[r²SCAN] Ca5 Ir2 N6 (I4/mmm, No. 139): largest atomic moment = 0.26 μB, magnetisation = 0.01 T, size of the spin polarisation at Fermi level = 44 %, lead of parallel spins over the best other order = 44 meV per magnetic atom
[r²SCAN+U] Ba3 Co4 O12 Sr1 (Pmm2, No. 25): volume = 12.9 Å³ per atom